Simulation summary

1. V2Rh3Ir3 [Amm2], (001) surface, ending in 2 Ir over VIr: DFT (r2SCAN) workfunction 5.20 eV
2. GdSi (gadolinium monosilicide) [No. 62], (100) facet, Gd-terminated, with Si beneath: DFT (r2SCAN) surface energy per unit area 1.67 J/m²